Crystal	System	Functional	Remark	Result
clean TiN(100) slab	surface Ti atom (bonded to 5 N, and to N of the adsorbate; 0.1 Å below the adsorbate-free surface's top heavy atom) beside intact adsorbed NMe3, surface coverage 0.86 nm⁻²	r2SCAN ΔSCF on r2SCAN+rVV10 geometries	its lab check passed, but had no case like this	XPS chemical shift of Ti 2p3/2 from the substrate component 0.18 eV; Ti 2p3/2 core-level shift excluding final-state screening, relative to the same line of the substrate 0.28 eV; final-state component of the Ti 2p3/2 CLS (referenced to the substrate line) -0.10 eV
pristine (001) facet of C54-type TiSi<sub>2</sub>	surface Ti atom (bonded to H and 8 Si; level with the adsorbate-free surface's top heavy atom) beside reacted HBr (split into Br (on Ti) and H (on Si and Ti)), surface coverage 0.64 nm⁻²	PBEsol ΔSCF on r2SCAN+rVV10 geometries	its lab check passed, but had no case like this; the thin slab distorts; the surface is metastable, as it has a lower form; other products may be lower	XPS chemical shift of Ti 2p3/2 from the substrate component 0.47 eV